r2SCAN meta-GGA predicts that an O atom (bonded to 2 In and 2 Ga; 2.60 Å from the defect) at an O vacancy with one H 5.5 Å away (charge +1; as H on metal; the missing O was bonded to 1 In and 2 Ga; the metals nearest to the vacant site are Ga at 1.8 Å, Ga at 2.1 Å, In at 2.3 Å, Ga at 2.8 Å and Ga at 3.3 Å) in non-crystalline In–Ga–Zn oxide with [In]:[Ga]:[Zn] = 2:3:1 (remark: such values missed their lab check; a learned potential made the glass; the sign means little, as η is near 1) has a quadrupole coupling C_Q of ¹⁷O of 3.59 MHz and a field-gradient asymmetry η of 0.93.

r2SCAN+rVV10 with HSE06 band edges gives a vanadium atom occupying an antimony lattice site in orthorhombic diantimony triselenide (4c Wyckoff site, 5 Se neighbors, mean distance 2.84 Å) (remark: less sure for a partly filled d or f shell; this method missed its lab check) a transition level above valence band (+1/0) of 0.58 eV, a transition level below conduction band (+1/0) of 0.83 eV, a transition level above valence band (0/-1) of 0.83 eV and a transition level below conduction band (0/-1) of 0.58 eV.

ωB97X-D3(BJ) predicts that the gas-phase silylation MoHCp(CO)3 + SiH4 → MoH(SiH3)(CO)3 + CpH (remark: a species has a lower, rearranged form; an atom bridges the metal and another atom in the product) has a Mo-Si distance (new bond in the first product) of 2.28 Å, a Mo-Si Mayer bond order (new bond in the first product) of 0.95 and a Hirshfeld charge on the Mo in the first product of 0.21 e.

r2SCAN+rVV10 gives a free-standing (101) slab of tetragonal (P42/nmc) HfO2 with 5 cation layers (indexed with a = 3.6 Å, b = 3.6 Å, c = 5.2 Å, coverage of 3 NH3 per 45 Å² on each surface) (remark: not checked against measurements; it may have no barrier to the lower form; only metastable) an energy above the lowest structure found for this film of 17 meV per cation.

r2SCAN with semicore states gives a Ga atom (bonded to 5 O at 1.88 to 1.97 Å) in amorphous-phase Ga2O3 (quenched, defect-free, sample ID 7) (remark: such values missed their lab check; a learned potential made the glass) a quadrupole coupling C_Q of ⁷¹Ga of 14.5 MHz.

HISS gives Li on Ga's site next to interstitial F in wurtzite GaN (P63mc) (net spin 0 μB at charge +1 and 1 μB at charge 0) (remark: the same atoms are lower as another defect; the spin is unsure; may be a broken-symmetry spin state; such values missed their lab check) a relaxation energy (charge +1, from the geometry of charge 0) of 0.89 eV, a Huang Rhys factor (charge +1, from the geometry of charge 0) of 26, an effective phonon energy (charge +1, along the +1/0 configuration coordinate) of 30 meV, a relaxation energy (charge 0, from the geometry of charge +1) of 0.98 eV, a Huang Rhys factor (charge 0, from the geometry of charge +1) of 26 and an effective phonon energy (charge 0, along the +1/0 configuration coordinate) of 34 meV.

non-spin-polarized r2SCAN+rVV10//rev-vdW-DF2 in VASP gives the reaction RhO(MeCp)* → Rh(MeCp)* + O* on Rh(100) (remark: the same calculation in rev-vdW-DF2 missed its lab check; these minima needn't be the lowest) a forward barrier from the local minimum just before the transition state of 0.250 eV and a reverse barrier from the local minimum just after the transition state of 0.084 eV.

r2SCAN meta-GGA gives a complex of a carbon atom occupying a silicon lattice site and an oxygen vacancy defect in alpha-quartz silicon(IV) oxide (P3221, no. 154) (total spin moment of 0 μB in the +2 charge state and 1 μB in the +1 charge state, with a metastable structure in the +1 charge state) (remark: one charge is never the lowest (negative U); an unsure charge correction; this method missed its lab check) a transition level above valence band (+2/+1) of 3.50 eV and a transition level below conduction band (+2/+1) of 3.11 eV.

DD-r2SCAN gives a complex of an aluminum atom occupying a germanium lattice site and a gallium atom occupying a germanium lattice site in rutile germanium(IV) oxide (P42/mnm, no. 136) (most stable geometry for each charge state) (remark: the supercell may bias an open shell's anisotropy; not checked against measurements) a lowest principal value of the elastic dipole (positive if it expands the crystal) (charge -1, Fermi level at the valence band top) of 1.7 eV, a middle principal value of the elastic dipole (positive if it expands the crystal) (charge -1, Fermi level at the valence band top) of 7.0 eV and a highest principal value of the elastic dipole (positive if it expands the crystal) (charge -1, Fermi level at the valence band top) of 9.6 eV.

HSE06 hybrid DFT predicts that N on S's site next to O on S's site in 2H-MoS2 (P63/mmc) (2H polytype, at the measured lattice, charge -1, C3v symmetry, local vibrational mode: the 3rd highest of 3, shared by the defect's N and O) has a harmonic wavenumber of 548 cm-1.

DFT-LDA gives Zn-alloyed rock-salt MgO containing 4 Zn in place of Mg per 16 formula units (one quasi-random cell, stress-free, space group Fmm2, pseudocubic axes a ≤ b ≤ c) (remark: the same calculation in r2SCAN+rVV10 missed its lab check) a soft-mode frequency along a of 395 cm-1, a soft-mode frequency along b of 395 cm-1, a soft-mode frequency along c of 372 cm-1, a soft-mode share of the ionic permittivity along a of 0.28, a soft-mode share of the ionic permittivity along b of 0.28 and a soft-mode share of the ionic permittivity along c of 0.13.

HISS gives a substitutional H on an O site in amorphous indium silicon oxide (In/Si = 14/1) (site mean) (remark: a learned potential made the glass; not checked against measurements; in r2SCAN it would probably ionise first at some sites) a lowest single-hop barrier (charge +1, from H on metal to a hydroxyl) of 1.26 eV and a lowest single-hop barrier (charge +1, H moves among the metals) of 1.50 eV.

transition-state theory on r2SCAN+rVV10 predicts that one NH3 molecule in organosilicate glass (SiCOH) with 25% of its bridges as Si-CH2-Si (Si32C16O48H32 model) (at one cell's bottleneck, in a ring of 10 Si, 3 C and 7 O atoms, centred 2.07 Å from the nearest atom of the undisturbed glass, closest contact H to O 1.94 Å) (remark: not checked against measurements; the glass is a bond-switching model; uncertain by an order of magnitude or more; a real film may be far more permeable) has a log10 of the permeability in mol/(m s Pa) (that cell's, dilute gas, 200 °C) of -18.7 and a log10 of the permeability in mol/(m s Pa) (that cell's, dilute gas, 400 °C) of -17.4.

HSE06 (partly with r2SCAN force constants) + T-matrix and Boltzmann transport gives a niobium substitutional in alpha-germanium (q = 0, S = 1/2, Nb displaced from the lattice site, akin to an interstitial–vacancy complex, defect density 1e20 cm⁻³) (remark: the same calculation in r2SCAN missed its lab check; leaves out scattering by the defect's spin or reorientation; rough, as its electronic state depends on the k-points) a lattice thermal conductivity at 300 K (free paths limited by boundaries to 20 nm) of 5.16 W/(m K), a lattice thermal conductivity at 300 K (free paths limited by boundaries to 100 nm) of 8.45 W/(m K) and a lattice thermal conductivity at 300 K (free paths limited by boundaries to 1000 nm) of 14.2 W/(m K).

r2SCAN meta-GGA gives an O atom (bonded to 4 Zn; 2.89 Å from the defect) at an O vacancy holding two H (charge 0; as two H on metals; the missing O was bonded to 4 Zn; nearest metals Zn at 1.7 Å, Zn at 2.0 Å, Zn at 2.5 Å, Zn at 3.1 Å and Zn at 3.4 Å) in amorphous ternary oxide containing indium and zinc in a mole ratio of 1 to 3 (remark: such values missed their lab check; a learned potential made the glass; includes a lasting rearrangement of the glass) a quadrupole coupling C_Q of ¹⁷O of 1.73 MHz and a field-gradient asymmetry η of 0.60.

optB88-vdW on rev-vdW-DF2 geometries predicts that an ordered monolayer of the sulfonic acid C6H6O3S (R-SO3H → RSO3* + ½ H2, R = phenyl) on bare Cu(100) (remark: this kind of calculation missed its lab check) has a packing density with the lowest energy per molecule (out of 3.94, 4.51 and 5.26) of 3.94 molecules/nm².

r2SCAN meta-GGA predicts that a vacancy of Sc in cubic Sc2O3 (Ia-3) (on the Sc site with 6 O neighbours at a mean 2.12 Å, net spin 1 μB at charge -2 and 0 μB at charge -3) (remark: one charge is never the lowest (negative U); this method missed its lab check) has a transition level above valence band (-2/-3) of 0.77 eV and a transition level below conduction band (-2/-3) of 3.67 eV.

r2SCAN+rVV10 gives the reaction O-H* + O-GaMe2* → (O)2GaMe* + CH4 (later ligand exchange; following O-H* + GaMe3 → O-GaMe2* + CH4; the grafted Ga is bonded to one O and one OH of the surface) on Si(100)-(2×1) fully terminated by H–Si–Si–OH dimers, all oriented the same way along the row (cell area 1.18 nm²) (remark: its k-points omit Γ, so the gap may be too wide) a highest occupied level of the slab (before the step, relative to vacuum) of -4.84 eV, a lowest unoccupied level of the slab (before the step, relative to vacuum) of -3.32 eV and a highest occupied level of the slab (after the step, with any gaseous product gone, relative to vacuum) of -4.61 eV.

r2SCAN on r2SCAN+rVV10 geometries gives a surface Ta atom (bonded to 5 N, and to O of the adsorbate; 0.4 Å below the adsorbate-free surface's top heavy atom) beside reacted SiMe3(OMe) (split into C3H9Si (on N) and CH3O (on Ta)) on clean, distorted cubic TaN(100) surface (adsorption density 0.65 nm⁻²) (remark: the thin slab distorts; the surface is metastable, as it has a lower form; other products may be lower) a Bader charge of Ta (ground state) of 2.04 e and a Bader charge of Ta (with the core hole, counting its charge) of 1.56 e.

ωB97M-V/SMD//B3LYP-D4 predicts that aqueous-phase scission of the silicon–germanium bond in Si(GeH3)(OH)2-GeH3 (a molecular model for SiGe) by HF (extra explicit waters: 6, etchant: 1 M, mechanism: associative) (remark: this method missed its lab check; ωB97M-V's barriers for Ge and SiGe are far above those from measured etch rates) has a gas-phase electronic part of the Gibbs energy barrier at 25 °C of -41.3 kJ/mol, a continuum solvation part of the Gibbs energy barrier at 25 °C of 21.4 kJ/mol, a zero-point part of the Gibbs energy barrier at 25 °C of 14.1 kJ/mol, a thermal enthalpy part of the Gibbs energy barrier at 25 °C of -3.5 kJ/mol and an entropic (-TΔS) part of the Gibbs energy barrier at 25 °C of 63.8 kJ/mol.

LC-ωPBE-D3(BJ)/SMD//B3LYP-D4 predicts that the aqueous oxidation of the Al-As bond of Al(OH)2(H2O)-AsH2 (a cluster model of AlAs) by H2O2 (3 further explicit waters, etchant at 1 mol/L, multistep oxidation) (remark: this method missed its lab check; the change with temperature is unreliable; the metal has fewer neighbors than in many solids, so may react far more easily than its film; the metal may hold too few waters; ωB97M-V's barriers on metals are below measured ones) has a log10 of the Eyring rate per bond in s⁻¹ (80 °C, 1 mol/L of etchant) of 0.8.

ωB97M-V//r2SCAN+rVV10 gives the reaction Al* + F* + Hdmae(g) → Al(dmae)* + HF(g) (dmae = 2-dimethylaminoethoxide) at a top Al atom (originally bonded to 3 F and 3 O) on fluorinated α-Al2O3(0001), with 10.2 F per nm² (in a rebuilt form of the surface, 1.37 nm² cell) (remark: not checked against measurements; the surface has many rebuilt forms, and lower ones may exist) a reaction energy of the ligand's uptake of -2.36 eV.

DD-PBE0 on HSE06 geometries predicts that a complex of a boron atom occupying a carbon lattice site and a magnesium atom occupying a silicon lattice site in 4H-carborundum (4H polytype, charge 0, spin 1/2, on the hexagonal site of Si and the quasi-cubic site of C, about C1 symmetry, nucleus: Si with 4 C at 1.86 to 1.89 Å, 1.86 Å from the atom with the most spin, the higher in isotropic coupling's size of 2 such) (remark: this charge is never the stable one; the isotropic part lacks core polarization) has an isotropic ²⁹Si hyperfine coupling a of 23.1 MHz and an axial ²⁹Si hyperfine coupling b (A∥ = a + 2b) of -0.93 MHz.

a mean-field microkinetic model on optB88-vdW//rev-vdW-DF2 (worse than guessing on published processes) predicts that thermal ALD of TiN on N/Ti-terminated TiN(100) from TiI4, then N2H4 (doses: 10 Pa for 2 s then 100 Pa for 10 s, with 5 s purges) (remark: this model missed its lab check; the model lacks some of a nitride's states, so a lack of growth may be false; no growth of TiN; that may be false, as this functional puts deposition too far uphill) has a net N growth per cycle (100 °C) of 0.00 atoms/nm², a net Ti growth per cycle (100 °C) of 0.00 atoms/nm², a net N growth per cycle (200 °C) of 0.00 atoms/nm², a net Ti growth per cycle (200 °C) of 0.00 atoms/nm², a net N growth per cycle (300 °C) of 0.00 atoms/nm² and a net Ti growth per cycle (300 °C) of 0.00 atoms/nm².

r2SCAN meta-GGA predicts that a Zn atom (bonded to 4 O; 3.27 Å from the defect) at an O vacancy (charge 0; the missing O was bonded to 3 In and 1 Zn; nearest metals In at 1.9 Å, Zn at 2.3 Å, In at 2.4 Å, In at 2.5 Å and Zn at 2.8 Å) in non-crystalline In–Ga–Zn oxide with [In]:[Ga]:[Zn] = 2:1:3 (remark: such values missed their lab check; a learned potential made the glass; it may ionize in a larger cell; the sign means little, as η is near 1) has a quadrupole coupling C_Q of ⁶⁷Zn of 24.6 MHz and a field-gradient asymmetry η of 0.92.

PBEsol on r2SCAN geometries predicts that a single interstitial Pd atom in a-Ni50Ta50 (starting positions at the largest voids, after relaxation, mean over sites) (remark: the same calculation in r2SCAN missed its lab check; a learned potential made the glass; single hops understate the barrier to diffusion) has a barrier of the easiest single hop of 1.79 eV.

PBEsol on HSE06 geometries predicts that Mo on Zn's site in wurtzite ZnO (P63mc) (charge +3, spin 1/2, about Cs symmetry, nucleus: Zn with 4 O at 1.95 to 2.09 Å, 3.46 Å from the atom with the most spin, mean of 2 alike) has a quadrupole coupling eQVzz/h of ⁶⁷Zn of 18.1 MHz and a net spin on the atom (in its Voronoi cell) of 0.009 electrons.

r2SCAN ΔSCF on r2SCAN+rVV10 geometries predicts that a surface Al atom (bonded to 3 N, and to F of the adsorbate; 0.2 Å below the adsorbate-free surface's top heavy atom; one of 2 alike) beside intact adsorbed hexafluoroacetylacetone (enol) on clean (10-10)-oriented AlN surface (adsorption density 1.08 nm⁻²) (remark: its lab check passed, but had no case like this; its calibration, in a metal, may not carry over; at best metastable, as a reacted form is lower) has a core-level Al 2p3/2 binding energy (from the vacuum level of the adsorbate-free surface, calibrated to one measured line) of 78.33 eV.

r2SCAN meta-GGA gives an interstitial gold atom in C-type lanthanum sesquioxide (remark: the guest may have taken a host atom's site) a Bader charge of the Au atom (defect charge -1) of -0.66 e.

r2SCAN molecular dynamics predicts that one impact of a neutral 50 eV Ar atom on monolayer of WSe2 (incident along the normal, on a line that passes 1.12 Å from Se at the top and 1.16 Å from W 1.7 Å below the top, slab at 0 K, depths below the host's highest atom, negative above it) (remark: one trajectory, not a mean) has a gain in potential energy (at 344.2 fs) of 29.87 eV and a gain in potential energy (at 512.2 fs) of 28.34 eV.

RPBE//rev-vdW-DF2 predicts that AlCl2I on Al/Cu-terminated θ-CuAl2(101) (remark: the same calculation in rev-vdW-DF2 missed its lab check) has an adsorption energy (negative if bound) of -0.83 eV and a formation energy (against Al(s), HCl(g), HI(g) and H2(g)) of -3.64 eV.

HSE06-D3(BJ)//r2SCAN+rVV10 gives the reaction Ga(CH3)3(g) + H* → Ga(CH3)2* + CH4(g) (exchange with a surface group; the two bonds swap partners) at a surface Ge atom next to Si on hydrogen-covered Si(001) with a (2×1) reconstruction (cell area 2.36 nm²) (remark: not checked against measurements) an adsorption energy before reaction (negative if bound) of -0.54 eV, a reaction energy (from the separated reactants to the separated products) of -1.25 eV, a reaction energy (from the separated reactants to the adsorbed products, before desorption) of -1.43 eV and a desorption energy of the gaseous product of 0.17 eV.